DFT results

| Crystal | Space group | System | Theory | Result |
|---|---|---|---|---|
| (10$\bar{1}$0) UPdGa surface | P$\bar{6}$2m, no. 189 | slab thickness = 11.7 Å | DFT (LDA) | density of states within about 0.2 eV of the Fermi level 2.223 states/eV per atom; spin polarisation near the Fermi level 69.47 %; largest spin moment on one atom 2.245 μB |
| mcbirneyite (copper(II) orthovanadate) | - | (001) slab, slab thickness = 18.2 Å | DFT (PBEsol) | density of states within about 0.2 eV of the Fermi level 0.361 states/eV per atom; spin polarisation near the Fermi level -71.11 %; largest spin moment on one atom 0.499 μB |
| LaScPt2Zn | I-4m2 | (100) surface, 8.1 Å film | HSEsol | density of states within about 0.2 eV of the Fermi level 0.530 states/eV per atom |
| iridium (Ir) | - | (311) slab, slab thickness = 13.9 Å | DFT (LDA) | density of states within about 0.2 eV of the Fermi level 1.142 states/eV per atom |
| Zr$_3$Au$_3$Cu$_2$ | P$\bar{6}$2m, no. 189 | - | r2SCAN+D3(BJ)-ATM | density of states within about 0.2 eV of the Fermi level 0.930 states/eV per atom |
| (10$\bar{1}$0) Pd$_7$Ag$_2$ surface | P$\bar{3}$1m, no. 162 | slab thickness = 8.3 Å | DFT (PBEsol) | density of states within about 0.2 eV of the Fermi level 1.603 states/eV per atom |
| hafnium digermanide (HfGe$_2$) | - | film, in (100) orientation,, approximately 8 Å thick, with Sn on the outermost Ge sites | DFT (PBEsol) | density of states within about 0.2 eV of the Fermi level 0.622 states/eV per atom |
| (10$\bar{1}$0) Pd$_7$Cu$_4$Ga surface | P$\bar{3}$m1, no. 164 | slab thickness = 11.0 Å | hybrid DFT (HSE06) | density of states within about 0.2 eV of the Fermi level 0.271 states/eV per atom |
| CuZn$_3$Ga | Cmcm, no. 63 | - | DFT (PBEsol) | density of states within about 0.2 eV of the Fermi level 0.197 states/eV per atom; shear modulus (Hill average) 45.89 GPa; Young's modulus (Hill average) 118.8 GPa; Poisson's ratio (Hill average) 0.295; longitudinal speed of sound in a polycrystal 4.505 km/s; transverse speed of sound in a polycrystal 2.431 km/s |
| HfNbCoSi2 | C2/m | (010) surface, 5.7 Å film | r2SCAN+rVV10 | density of states within about 0.2 eV of the Fermi level 0.778 states/eV per atom |
| (11$\bar{2}$0) Co$_2$NiAl$_3$ surface | P3m1, no. 156 | slab thickness = 8.1 Å | hybrid DFT (HSE06) | density of states within about 0.2 eV of the Fermi level 0.294 states/eV per atom; spin polarisation near the Fermi level 22.97 %; largest spin moment on one atom 2.013 μB |
| IrSi | P21/c | - | DFT (r2SCAN) | density of states within about 0.2 eV of the Fermi level 0.091 states/eV per atom |
| Zr$_3$Se | - | film, in (110) orientation,, approximately 8 Å thick, with Hf on the outermost Zr sites | DFT (r2SCAN) | density of states within about 0.2 eV of the Fermi level 1.083 states/eV per atom |
| Ta3In | - | (110) film, about 7 Å thick, with Cd for the outermost In | DFT (PBEsol) | density of states within about 0.2 eV of the Fermi level 1.028 states/eV per atom |
| (100) ZrNiCuSi$_2$ surface | I$\bar{4}$m2, no. 119 | slab thickness = 5.6 Å | hybrid DFT (HSE06) | density of states within about 0.2 eV of the Fermi level 0.674 states/eV per atom |
| (11$\bar{2}$0) CoPt$_2$Ni$_2$ surface | R3m, no. 160 | slab thickness = 6.6 Å | DFT (PBEsol) | density of states within about 0.2 eV of the Fermi level 1.482 states/eV per atom; spin polarisation near the Fermi level -53.67 %; largest spin moment on one atom 2.017 μB |
| (110) Heusler YAu$_2$In surface | Fm$\bar{3}$m, no. 225 | slab thickness = 9.7 Å | DFT (LDA) | density of states within about 0.2 eV of the Fermi level 0.592 states/eV per atom |
| Nb$_4$Mo$_3$Cr | P4/mmm, no. 123 | - | DFT (r2SCAN) | density of states within about 0.2 eV of the Fermi level 0.667 states/eV per atom |
| Ag$_3$Al$_5$ | P4/mmm, no. 123 | - | DFT (PBEsol) | density of states within about 0.2 eV of the Fermi level 0.359 states/eV per atom |
| Ti$_3$WIr$_2$ | - | film, in (110) orientation,, t$_{film}$ ≈ 9 Å, surface ∥ parent {110}_cubic, outermost Ir → Co | rev-vdW-DF2 | density of states within about 0.2 eV of the Fermi level 1.011 states/eV per atom |
| (11$\bar{2}$0) Ru$_2$BiO$_6$ surface | P$\bar{3}$1m, no. 162 | slab thickness = 5.2 Å | BLYP | density of states within about 0.2 eV of the Fermi level 0.646 states/eV per atom |
| SrNbIr | P4/nmm | (100) surface, 11.3 Å film | MS-PBEl | density of states within about 0.2 eV of the Fermi level 1.036 states/eV per atom |
| (100) BaVNiAs$_2$ surface | I$\bar{4}$m2, no. 119 | slab thickness = 7.9 Å | DFT (r2SCAN) | density of states within about 0.2 eV of the Fermi level 0.413 states/eV per atom; spin polarisation near the Fermi level 62.39 %; largest spin moment on one atom 1.917 μB |
| Pd$_5$Cu$_4$ | I4/mmm, no. 139 | - | r2SCAN+SOC | density of states within about 0.2 eV of the Fermi level 0.700 states/eV per atom |